HSE06 hybrid DFT gives rhombohedral B5PAs3Sb (space group R3m, No. 160) (ε_biax = +1% in the (10-10) plane) a strain along the (10-10) plane normal of -0.294 %.